First-principles data

PBE run on face-centered cubic Pd finished: elastic constant C44 = 64.26 GPa, Poisson's ratio from the Hill-averaged bulk and shear moduli = 0.382, longitudinal wave speed cL in a polycrystal = 4.442 km s⁻¹, transverse wave speed cT in a polycrystalline solid = 1.944 km s⁻¹, Debye temperature from elastic wave velocities = 263.4 K [lab value: C44 = 72 GPa (fcc, 300 K), Poisson's ratio = 0.39 (296 K, annealed), longitudinal speed of sound = 4540 m/s, or 4.54 km/s (fcc, 293 K), transverse speed of sound = 1900 m/s (fcc), Debye temperature = 275 K]
r²SCAN run on Hf2ZrNbN4 (space group P2/m) finished: density of states N(E) averaged over approximately EF ± 0.2 eV = 0.351 states/eV per atom